First-principles data

At the rev-vdW-DF2 level, the band of the bend of OH bonded to Si (the 2nd highest in wavenumber of 3 such; one mode per cell) at the reacting site after the step O-H* + HfCp(NMe2)3 → O-Hf(C5H5)(NMe2)2* + HNMe2 on α-cristobalite SiO2(101) with 4.9 single silanols per nm² (1.6 nm² cell) (remark: not checked against measurements; the product may have lower forms) shows an out-of-plane IR intensity per cell of 2.3 km/mol.

According to r2SCAN+rVV10, the band of the Si-H stretch of SiH bonded to three Si (2 modes per cell) at the reacting site after the step SiH2Cl2(g) → SiH2Cl* + Cl* (at two bonded surface atoms (bare Ge and bare Ge)) on otherwise hydrogen-covered silicon (110) face (1.3 nm² supercell) (remark: not checked against measurements; this method's intensities are noisy on Si and Ge, and weak ones by twofold or more; the product may have lower forms) has an out-of-plane IR intensity per cell of 10 km/mol.